DFT results

We ran derived from a search for surface states (r2SCAN) on monoclinic Mo1 O6 Sr2 Zn1 in P2₁/c, no. 14 (remark: may differ on a face or cut of like energy) and found that its surface-to-bulk band gap ratio (semilocal DFT) is 84 %.

When BaSr4O5 in C2/m is calculated with derived from a search for surface states (r2SCAN) (remark: may differ on a face or cut of like energy), the surface-to-bulk band gap ratio (semilocal DFT) is 85 %.

We ran derived from a search for surface states (r2SCAN) on cubic ordered Mg₀.₇₅Zn₀.₂₅O in Pm3̄m, no. 221 and found that its surface-to-bulk band gap ratio (semilocal DFT) is 74 %.

When monoclinic In1 O9 Ta3 in C2/c, no. 15 is calculated with derived from a search for surface states (r2SCAN), the surface-to-bulk band gap ratio (semilocal DFT) is 73 %.

When tetragonal Be1 Cd3 S4 in I4̄2m, no. 121 is calculated with derived from a search for surface states (r2SCAN+rVV10) (remark: may differ on a face or cut of like energy), the surface-to-bulk band gap ratio (semilocal DFT) is 100 %.

We ran derived from a search for surface states (r2SCAN) on Ruddlesden-Popper SrLa₂Al₂O₇ and found that its surface-to-bulk band gap ratio (semilocal DFT) is 100 %.

When orthorhombic Cu1 Dy1 Pb1 Se3 in Pnma, no. 62 is calculated with derived from a search for surface states (r2SCAN) (remark: 4f levels left out), the surface-to-bulk band gap ratio (semilocal DFT) is 62 %.

When cubic Ca1 O4 Y2 in Fd3̄m, no. 227 is calculated with derived from a search for surface states (r2SCAN), the surface-to-bulk band gap ratio (semilocal DFT) is 79 %.